Simulation summary

revPBE+D3(BJ) predicts that a neutral vacant tin site (site 2 of 2) in SnC in P63mc (32-atom cell) (remark: doubtful) has a net spin moment of the cell of 0.013 μB.
GGA-PBE predicts that neutral cadmium on the gallium site in spinel Ga2CdO4 in Fd-3m (28-atom cell) (remark: doubtful: the moment doesn't fit the electron count, so bands are partly filled on this k-mesh) has a net spin moment of the cell of 0.760 μB and a largest spin moment on one atom of 0.128 μB.
HSE predicts that a titanium atom occupying a scandium lattice site in NiAs-type ScTe (under +1% of biaxial strain in the (0001) plane, 1 in 18) has a net spin moment of the cell of 2.131 μB and a largest spin moment on one atom of 1.572 μB.
r2SCANh gives a neutral vacant indium site (next to 1 As and 3 P) in In2PAs in R3m (28-atom cell) (remark: doubtful) a net spin moment of the cell of 3 μB.
HSE predicts that a neutral Zr vacancy (site 1 of 2) in Zr4CrN5 in Immm (30-atom cell) has a net spin moment of the cell of 8.71 μB and a largest spin moment on one atom of 2.758 μB.
HSE gives a neutral vacant oxygen site in matlockite-type SmOCl (24-atom cell) a net spin moment of the cell of 42 μB and a largest spin moment on one atom of 5.064 μB.
GGA-PBE predicts that a germanium atom occupying a phosphorus lattice site in β-ZrBaP2O8 (1 in 6) has a net spin moment of the cell of 0.994 μB and a largest spin moment on one atom of 0.494 μB.
PBE+D3(BJ) gives a germanium atom occupying a phosphorus lattice site (8-fold site) in AlLiK8P4 in C2/m (25% Ge) a net spin moment of the cell of 1.027 μB and a largest spin moment on one atom of 0.926 μB.